{"compound": "rhombohedral BiFeO3", "space_group": "R3c", "measured": "ordered moment = 3.8 μB (for Fe, approximate)", "method": "PBE", "remark": "not the ground state", "density of states N(E) averaged over approximately EF ± 0.2 eV [states/eV per atom]": 0.603, "near-EF spin polarization [%]": -56.83, "highest spin moment of any atom [μB]": 3.358}
{"compound": "LiRuIn2", "space_group": "Fm-3m", "method": "r2SCAN", "density of states N(E) averaged over approximately EF ± 0.2 eV [states/eV per atom]": 0.487, "mean Fermi velocity ⟨vF⟩ [10⁵ m/s]": 6.627}
{"compound": "ordered Zr0.25Ti0.75Si0.75Ge0.25", "space_group": "Pm", "system": "on the lattice of NbTi3Si3Ge", "method": "r2SCAN+SOC", "density of states N(E) averaged over approximately EF ± 0.2 eV [states/eV per atom]": 0.280}
{"compound": "Fe2CoPd", "space_group": "P4/mmm", "method": "PBE", "density of states N(E) averaged over approximately EF ± 0.2 eV [states/eV per atom]": 0.917, "mean Fermi velocity ⟨vF⟩ [10⁵ m/s]": 3.768, "near-EF spin polarization [%]": -67.58, "highest spin moment of any atom [μB]": 2.806}